At the rev-vdW-DF2//r2SCAN+rVV10 level, the removal of one surface atom as IrI3(g) on iridium (111) surface, bare before adsorption, with 3.9 × 10¹⁴ I atoms/cm² adsorbed (0.76 nm² cell) (remark: not checked against measurements; an upper bound) shows a minimum removal energy over the sites sampled, any ligands coming from the surface of 9.23 eV. According to ωB97M-V//r2SCAN+rVV10, the reaction Si2H6(g) + H* → SiH3* + SiH4(g) (exchange with a surface group; the molecule's Si atom gives one of its own H atoms to the leaving group, and takes the surface's) at a surface Si atom on H-covered Si(001)-2×1, strained by +1.5% in its plane (2.44 nm² cell) (remark: not checked against measurements) has a reactant adsorption energy (negative if bound) of -0.51 eV, an energy change on going from the separated reactants to the separated products of -0.33 eV, a product-complex energy relative to the separated reactants (products adsorbed, not yet desorbed) of -0.54 eV and a desorption energy of the gaseous product of 0.21 eV. According to LDA on r2SCAN+rVV10 geometries, a free-standing HfO<sub>2</sub> slab (parent phase: monoclinic P21/c, orientation: (-101), cation layers: 8) (with 1 × (O replaced by NH) on each face per 35 Å² cell) (remark: not checked against measurements; sensitive to the arrangement of H) has an absolute vacuum-level difference between the two surfaces of 0.00 eV. According to harmonic transition-state theory on RPBE//rev-vdW-DF2, WO<sub>2</sub>Br<sub>2</sub>* → WO<sub>2</sub>Br* + Br* on W(110) (remark: a bond is so stretched that an adsorbate may be little more than its pieces) has a log10 of the forward rate constant in s⁻¹ at 200 °C of 9.3, a log10 of the forward rate constant in s⁻¹ at 300 °C of 9.9 and a log10 of the forward rate constant in s⁻¹ at 400 °C of 10.3. According to r2SCAN-D4//ωB97X-D3(BJ), the gas-phase dissociative ionization e⁻ + BF3(NCMe) → BF3 + MeCN⁺ + 2 e⁻ (NCMe: acetonitrile) (remark: not checked against measurements) has a thermochemical threshold E<sub>th</sub>(0 K) of 12.03 eV. According to r2SCAN+rVV10, ZrO<sub>2</sub> in the polar orthorhombic Pca2_1 structure with Ta replacing 12.5% of the cations and 3.12% of the cation sites left empty for charge compensation (stress-free, one quasi-random Zr27Ta4O64 cell) (remark: not checked against measurements) has a unit-cell edge length a of 5.254 angstrom, a unit-cell parameter b of 5.032 angstrom and a c of 5.065 angstrom. According to LAK with a full core hole on r2SCAN geometries, an O atom (neighbours In at 2.09 Å (which has 6 O), In at 2.15 Å (6 O), In at 2.18 Å (6 O), In at 2.32 Å (6 O)) in In<sub>2</sub>O<sub>3</sub> (amorphous) (defect-free, quenched sample 2, 1 eV broadening, energy scale calibrated to ZnO's measured peak) (remark: not checked against measurements; a learned potential made the glass) has an oxygen K-edge photoabsorption cross section at peak 1 of 2 of 1.01 Mb and an O K-edge XANES peak height (absolute cross section, 2nd of 2 peaks) of 0.89 Mb. According to PBE0-D3(BJ), the gas-phase reaction MoCl(NH2)4 → Mo(NH2)4 + Cl has a reactant Mo-Cl distance to the leaving group of 2.374 angstrom, a cumulative Wiberg-Mayer bond order of the leaving ligand to the remaining fragment of 0.65, an inverse compliance constant of the breaking bond of 140 N/m, a QTAIM charge of the leaving ligand in the reactant of -0.63 e and an electronic bond dissociation energy without fragment relaxation of 425 kJ/mol. According to r2SCAN+rVV10, the reaction O-H* + HfI4 → O-HfI3* + HI on amorphous Ta2O5 with 4.7 OH per nm² (1.27 nm² cell) (remark: not checked against measurements; one patch of a glass that a learned potential made; the slab has a lower form) has a reaction energy with the products still adsorbed, referenced to the separated reactants of -2.30 eV, a ΔE<sub>r</sub> for non-interacting reactants going to non-interacting products of -1.75 eV and a desorption energy of the gaseous by-product of 0.55 eV. At the RPBE//rev-vdW-DF2 level, Nb<sub>2</sub>F<sub>5</sub> in Im-3m (remark: not checked against measurements; has imaginary modes; open d shells are described poorly without a U) shows a harmonic-phonon reaction free energy for formation from solid Nb and F<sub>2</sub> gas (200 °C, 1 bar) of -2.335 eV per atom, a harmonic-phonon reaction free energy for formation from solid Nb and F<sub>2</sub> gas (300 °C, 1 bar) of -2.275 eV per atom and a harmonic-phonon reaction free energy for formation from solid Nb and F<sub>2</sub> gas (400 °C, 1 bar) of -2.215 eV per atom. According to HSE06 (relaxed in HSE06), interstitial hydrogen in amorphous indium gallium zinc oxide (In:Ga:Zn = 2:1:1) (171-atom sample no. 3, Fermi level at the conduction band minimum, against ½H2) (remark: a learned potential made the glass; the activation energy is too high, to judge by measurements) has a formation plus migration energy for long-range diffusion, from the lowest-energy site, charge state +1 of 0.25 eV. According to ωB97M-V//ωB97X-D3(BJ), the gas-phase dissociative electron attachment e⁻ + SiMe3 → SiMe2 + CH3⁻ (remark: not checked against measurements) has a thermochemical threshold E<sub>th</sub>(0 K) of 2.52 eV.